Simulation summary

Ag1 Al2 Cu3 Ni1 (Cm); HSE (remark: doubtful: the cell and its end members may not have kept one structure); alloy formation enthalpy from the C2/m parent compounds Ag2Cu3Al2 and Ni2Cu3Al2: 7.470 meV atom⁻¹